Formula  Space group  Functional  Result
Ag3SbCl8  C222, orthorhombic  r2SCAN+rVV10  electron m* (∥ a) 1.5 mₑ; me*[001] 3.3 mₑ; electron effective mass along [010] 3.8 mₑ
Cs3ScTa2O8  P-3m1  HSE06  calculated smallest direct band-gap energy Eg,dir 6.16 eV; calculated SOC-corrected band gap 6.04 eV; calculated lowest direct energy gap with spin–orbit effects 6.13 eV
PdZnAl  I4mm  r2SCAN  mean Pd Bader volume 20.7 Å3; mean Zn Bader volume 13.9 Å3; mean Al Bader volume 8.0 Å3
HfPdAl  P-62m  r2SCAN  V/N 17.3 Å^3/atom